According to r²SCAN, a H interstitial defect neighboring substitutional Zr on the Y site in cubic yttrium sesquioxide (charge 0, C1 symmetry, atom: the defect's H, with 4 Y and 6 O as neighbours) has a largest eigenvalue of the on-site force-constant matrix (all other atoms held fixed) of 4.97 eV/Å², an on-site IFC (intermediate axis, other atoms fixed) of 4.46 eV/Å², a smallest eigenvalue of the on-site force-constant matrix with all other atoms held fixed of 3.10 eV/Å² and a decrease in harmonic zero-point energy on replacing hydrogen with deuterium of 57 meV.
At the r²SCAN level, substitutional Ga on the Al site neighboring substitutional C on the Al site in α-aluminum(III) oxide [R-3c] (charge +3, C1 symmetry, atom: the defect's C, with 3 O as neighbours) shows a largest eigenvalue of the on-site force-constant matrix (all other atoms held fixed) of 68.0 eV/Å², an on-site IFC (intermediate axis, other atoms fixed) of 64.9 eV/Å² and a smallest eigenvalue of the on-site force-constant matrix with all other atoms held fixed of 23.8 eV/Å².
According to r²SCAN, substitutional Si on the La site neighboring substitutional Al on the La site in A-type lanthanum sesquioxide (charge -1, C1 symmetry, atom: the defect's Al, with 4 O as neighbours) (remark: the structure may be metastable in r2SCAN) has a largest eigenvalue of the on-site force-constant matrix (all other atoms held fixed) of 28.1 eV/Å², an on-site IFC (intermediate axis, other atoms fixed) of 25.2 eV/Å² and a smallest eigenvalue of the on-site force-constant matrix with all other atoms held fixed of 19.9 eV/Å².
According to r²SCAN, Mg on Ti's site next to interstitial H in rutile TiO2 [P42/mnm] (charge -1, C1 symmetry, atom: the defect's H, with 1 O and 1 Ti as neighbours) (remark: the perfect host has unstable modes in r2SCAN) has a largest eigenvalue of the on-site force-constant matrix (all other atoms held fixed) of 44.1 eV/Å², an on-site IFC (intermediate axis, other atoms fixed) of 3.92 eV/Å², a smallest eigenvalue of the on-site force-constant matrix with all other atoms held fixed of 1.75 eV/Å² and a decrease in harmonic zero-point energy on replacing hydrogen with deuterium of 91 meV.
According to r²SCAN, substitutional P on the Al site in aluminium nitride (charge -2, Cs symmetry, atom: the defect's P, with 2 N and 2 Al as neighbours) has a largest eigenvalue of the on-site force-constant matrix (all other atoms held fixed) of 18.1 eV/Å², an on-site IFC (intermediate axis, other atoms fixed) of 13.9 eV/Å² and a smallest eigenvalue of the on-site force-constant matrix with all other atoms held fixed of 12.6 eV/Å².
At the r²SCAN level, Be on Ga's site next to interstitial F in wurtzite GaN [P63mc] (charge -1, Cs symmetry, atom: the defect's F, with 1 Be, 3 N and 4 Ga as neighbours) shows a largest eigenvalue of the on-site force-constant matrix (all other atoms held fixed) of 21.6 eV/Å², an on-site IFC (intermediate axis, other atoms fixed) of 6.22 eV/Å² and a smallest eigenvalue of the on-site force-constant matrix with all other atoms held fixed of 5.29 eV/Å².
At the r²SCAN level, As on Si's site next to interstitial C in 4H-SiC [P63mc] (4H polytype, charge 0, Cs symmetry, atom: the defect's C, with 1 C, 1 As and 3 Si as neighbours) shows a largest eigenvalue of the on-site force-constant matrix (all other atoms held fixed) of 60.2 eV/Å², an on-site IFC (intermediate axis, other atoms fixed) of 27.7 eV/Å² and a smallest eigenvalue of the on-site force-constant matrix with all other atoms held fixed of 5.38 eV/Å².
At the r²SCAN level, substitutional S on the O site in ordered Hf0.5Zr0.5O2 [Pc] (polar orthorhombic phase, Hf and Zr in alternate (001) planes, charge -1, at a 3-fold site of O, C1 symmetry, atom: the defect's S, with 2 Zr, 2 Hf and 5 O as neighbours) shows a largest eigenvalue of the on-site force-constant matrix (all other atoms held fixed) of 28.3 eV/Å², an on-site IFC (intermediate axis, other atoms fixed) of 16.6 eV/Å² and a smallest eigenvalue of the on-site force-constant matrix with all other atoms held fixed of 5.88 eV/Å².
According to r²SCAN, Si on In's site next to a vacancy of In in CuAu-I ordered InGaAs2 [P-4m2] (In and Ga in alternate (001) planes (the real alloy is mostly random), charge -2, Cs symmetry, atom: the defect's Si, with 4 As as neighbours) has a largest eigenvalue of the on-site force-constant matrix (all other atoms held fixed) of 11.3 eV/Å², an on-site IFC (intermediate axis, other atoms fixed) of 10.0 eV/Å² and a smallest eigenvalue of the on-site force-constant matrix with all other atoms held fixed of 9.76 eV/Å².
At the r²SCAN level, substitutional B on the Mg site neighboring substitutional B on the Mg site in magnesium monoxide (charge -1, C2v symmetry, atom: one of the defect's two B, with 2 O, 1 B and 1 Mg as neighbours) shows a largest eigenvalue of the on-site force-constant matrix (all other atoms held fixed) of 51.5 eV/Å², an on-site IFC (intermediate axis, other atoms fixed) of 23.0 eV/Å² and a smallest eigenvalue of the on-site force-constant matrix with all other atoms held fixed of 10.7 eV/Å².
According to r²SCAN, substitutional O on the P site neighboring substitutional Mg on the Ga site in gallium monophosphide (charge 0, C3v symmetry, atom: the defect's O, with 1 Mg and 3 Ga as neighbours) (remark: the cell may be too small) has a largest eigenvalue of the on-site force-constant matrix (all other atoms held fixed) of 8.02 eV/Å², an on-site IFC (intermediate axis, other atoms fixed) of 4.85 eV/Å² and a smallest eigenvalue of the on-site force-constant matrix with all other atoms held fixed of 4.83 eV/Å².
At the r²SCAN level, a Zr vacancy neighboring substitutional P on the Si site in zirconium(IV) silicate [I41/amd] (charge -1, C1 symmetry, atom: the defect's P, with 4 O as neighbours) shows a largest eigenvalue of the on-site force-constant matrix (all other atoms held fixed) of 75.7 eV/Å², an on-site IFC (intermediate axis, other atoms fixed) of 63.4 eV/Å² and a smallest eigenvalue of the on-site force-constant matrix with all other atoms held fixed of 46.5 eV/Å².